DFT results

MoO$_{3}$ [P$\bar{6}$2m]
functional: r2SCAN+U
ΔE$_{f}$: -1.67 eV/atom
observed: MoO3 (molybdite, Pnma): formation enthalpy -745.2 kJ/mol, or -1.931 eV/atom (298 K)

Cs$_{2}$Zn$_{3}$S$_{4}$ [Ibam]
functional: HSE
computed smallest direct gap: 4.09 eV